Compound; Symmetry; System; Functional; Remark; Result
FePS₄; C2/m, monoclinic; -; rev-vdW-DF2; -; formation energy -0.44 eV per atom
Lu₄P₃Bi; Pm-3m, cubic; -; DFT-LDA; -; "longitudinal speed of sound in a polycrystal 4.286 km/s; transverse speed of sound in a polycrystal 2.559 km/s; elastic Debye temperature 302.3 K"
In2AsSb; P-4m2; -; DFT (PBEsol); -; volume 31.4 Å³ per atom
HfCr₄Zn₃; P4/mmm, tetragonal; constrained to the HfCr₄Al₃ lattice; r2SCAN meta-GGA; -; "elastic constant C13 93.02 GPa; elastic constant C33 159.9 GPa; elastic constant C44 94.95 GPa; largest spin moment on one atom 3.512 μB; Poisson's ratio (Hill average) 0.257; longitudinal speed of sound in a polycrystal 5.067 km/s"
LaInAl2O6; R32; -; r2SCAN0; -; calculated band gap 4.61 eV
Tl2AsBi; I-42d; -2.4% biaxial strain in the (110) plane; r2SCAN meta-GGA; -; "lattice constant a 6.605 Å; lattice constant c 12.74 Å; density 8.285 g/cm³; mean distance to the nearest neighbour 2.765 Å; shortest distance from Bi to its first shell of neighbours 2.935 Å; longest distance from Bi to its first shell of neighbours 2.971 Å"
InNbP₂O₈; C2/m, monoclinic; -; DFT (PBEsol); -; median energy of the optical transitions 6.024 eV
C40 TaSi₂; -; +1.5% isotropic strain within the (0001) plane; r2SCAN meta-GGA; -; "density of states within about 0.2 eV of the Fermi level 0.316 states/eV per atom; energy relative to the unstrained cell 8.375 meV/atom; mean in-plane stress, positive in tension 6.048 GPa"
Zr₂GeSb₃; P-4m2, tetragonal; -; r2SCAN meta-GGA; -; density of states within about 0.2 eV of the Fermi level 0.327 states/eV per atom
arsenopyrite-type IrN₂; -; -2.25% isotropic strain within the (100) plane; HSE06 hybrid DFT; -; electron effective mass 1.72 electron masses
Ni₃Fe; I4/mmm, tetragonal; constrained to the Ni₃Al lattice; PBEsol+DMFT; -; "largest lasting moment of a d shell in the paramagnet 2.504 μB; largest instantaneous moment of a d shell 2.735 μB"
Co₂FeGa; Fm-3m, cubic; -; revTPSS; -; "density of states within about 0.2 eV of the Fermi level 0.253 states/eV per atom; mean Fermi velocity 6.521 10⁵ m/s; spin polarisation near the Fermi level 65.66 %; largest spin moment on one atom 2.742 μB"
CaMnF₆; P312, trigonal; -; PBEsol+U; doubtful; electron effective mass 4.71 electron masses
UPd₂Si₂; I4/mmm, tetragonal; -; r2SCAN meta-GGA; -; magnetic moment 0.00 μB per atom
KHCl₂; R-3m, rhombohedral; -; DFT (PBEsol); -; volume 30.3 Å³ per atom
Hf₃Ti₃S₂Se₁₀; Cm, monoclinic; -; r2SCAN+D3(BJ); -; volume 23.1 Å³ per atom